Simulation summary

At the PBE+D3(BJ) level, MoReS<sub>3</sub>Se in Pm shows a density of states N(E) averaged over approximately E<sub>F</sub> ± 0.4 eV of 0.412 states/eV per atom.
According to vdW-DF2, Fe<sub>2</sub>MnNi<sub>2</sub> in I4mm has a density of states N(E) averaged over approximately E<sub>F</sub> ± 0.4 eV of 1.331 states/eV per atom, a spin polarization near E<sub>F</sub> of 2.17 % and a maximum spin magnetic moment on a single atom of 2.402 Bohr magnetons.
At the DFT (r2SCAN) level, Sn<sub>Al</sub> (site 1 of 2) in Al<sub>4</sub>C<sub>6</sub>Hf<sub>3</sub> in R-3m (25% Sn-doped) shows a density of states N(E) averaged over approximately E<sub>F</sub> ± 0.4 eV of 0.075 states/eV per atom.
At the rev-vdW-DF2 level, Si2CGe in Pmm2 shows a density of states N(E) averaged over approximately E<sub>F</sub> ± 0.4 eV of 0.178 states/eV per atom.
At the DFT-PBE level, neutral Pd<sub>Se</sub> in PdSe in P-3m1 (36-site supercell) shows a density of states N(E) averaged over approximately E<sub>F</sub> ± 0.4 eV of 0.571 states/eV per atom.
At the BLYP level, Ti4Ge2Ni5Si in C2 shows a density of states N(E) averaged over approximately E<sub>F</sub> ± 0.4 eV of 0.811 states/eV per atom.
At the DFT-PBEsol level, a neutral Nb-on-Ti antisite in TiNb2MoN4 in P2/m (32-atom cell) shows a density of states N(E) averaged over approximately E<sub>F</sub> ± 0.4 eV of 0.335 states/eV per atom.
According to DFT (r2SCAN), neutral Si<sub>Pt</sub> in HfPtSi<sub>2</sub> in Pmc2<sub>1</sub> (32-site supercell) has a density of states N(E) averaged over approximately E<sub>F</sub> ± 0.4 eV of 0.447 states/eV per atom.
At the DFT-PBE level, AsMg<sub>6</sub>P<sub>2</sub>Sb in C2/m shows a density of states N(E) averaged over approximately E<sub>F</sub> ± 0.4 eV of 0.126 states/eV per atom.
According to PBE+D3(BJ), P<sub>S</sub> (site 1 of 4) in Mo<sub>3</sub>S<sub>8</sub>Ta in Pmm2 (substitution level 1/16) has a density of states N(E) averaged over approximately E<sub>F</sub> ± 0.4 eV of 0.297 states/eV per atom.
According to DFT-PBEsol, CInV<sub>2</sub> in P6<sub>3</sub>/mmc (+1.5% biaxial strain in the (0001) plane, indexed on the ordered cell) has a density of states N(E) averaged over approximately E<sub>F</sub> ± 0.4 eV of 0.695 states/eV per atom.
At the DFT-PBE level, CdPd<sub>15</sub>Si<sub>8</sub> in Cm shows a density of states N(E) averaged over approximately E<sub>F</sub> ± 0.4 eV of 0.239 states/eV per atom.